Simulation summary

PBEsol predicts that H at the asymmetric 35.4° grain boundary (1 -4 1)/(-11 -4 5) (Σ27) in L12 Al3Sc (lowest arrangement found, 1.88 solute atoms per nm²) (remark: not checked against measurements) has a segregation energy from its most stable site in bulk Al3Sc (negative if bound) (mean per solute atom) of -0.83 eV.